Simulation summary

## TiCl(H$_2$O)$_5$³⁺ (aq), octahedral structure, 2S + 1 = 1
B3LYP-D4/C-PCM with 12 explicit outer waters results
average Ti–Cl bond length: 2.267 Å
average Ti–OH₂ bond length: 1.980 Å
number of H-bonds donated to outer-shell waters: 10
number of H-bonds accepted by the solute from the outer waters: 0.00

## aqueous [TiCl4(H2O)2], octahedral, singlet
B3LYP-D4/C-PCM with 12 explicit outer waters results
average Ti–Cl bond length: 2.308 Å
average Ti–OH₂ bond length: 2.093 Å
number of H-bonds donated to outer-shell waters: 4
number of H-bonds accepted by the solute from the outer waters: 2